Computed values

Crystal  Space group  System  Method  Result
TiI2O7  No. 36  N at the O position (site 1 of 4), site fraction 1/28  HSE06 hybrid DFT  calculated electronic gap between occupied and empty levels 1.439 eV; net spin magnetic moment per cell 1 μ_B; largest local spin magnetic moment μ_spin 0.553 μ_B
GaAl5PAs5  No. 146  neutral As vacancy (site 1 of 3), 24-atom supercell  DFT (PBEsol)  calculated electronic gap between occupied and empty levels 0.000 eV
ordered Sn0.3Ge0.1Si0.6  No. 8  -  r2SCAN meta-GGA  calculated electronic gap between occupied and empty levels 0.102 eV
ordered In0.125Ga0.875P0.25As0.75  No. 1  neutral As vacancy (site 1 of 6), 32-atom supercell  DFT (PBEsol)  calculated electronic gap between occupied and empty levels 0.000 eV
ordered GaAs0.5Sb0.5  No. 8  Cd at the Ga position (site 8 of 8), site fraction 1/24  r2SCAN meta-GGA  calculated electronic gap between occupied and empty levels 0.000 eV
In7P2As3Sb2  No. 8  -  SG4  calculated electronic gap between occupied and empty levels 0.000 eV
CsCdZn3As3  No. 25  Ga at the Zn position (site 2 of 3), site fraction 1/12  BEEF-vdW  calculated electronic gap between occupied and empty levels 0.000 eV
CaAgAsO4  No. 82  neutral F interstitial, 28-atom supercell  GW (G0W0@r2SCAN)  calculated electronic gap between occupied and empty levels 2.370 eV
zinc-blende ZnTe  -  Rh at the Zn position, site fraction 1/16  HSE06 hybrid DFT  calculated electronic gap between occupied and empty levels 1.141 eV; net spin magnetic moment per cell 3 μ_B; largest local spin magnetic moment μ_spin 1.681 μ_B
HfTi4S10  P-3m1  neutral S vacancy (site 2 of 5), 60-atom cell  r2SCAN+rVV10  calculated electronic gap between occupied and empty levels 0.000 eV
SrZnBiF  No. 129  Se at the Bi position, site fraction 1/8  DFT-LDA  calculated electronic gap between occupied and empty levels 0.000 eV
chalcopyrite AgAlSe2  -  Rh at the Al position, site fraction 1/8  HSE06 hybrid DFT  calculated electronic gap between occupied and empty levels 0.000 eV; net spin magnetic moment per cell 2 μ_B; largest local spin magnetic moment μ_spin 1.345 μ_B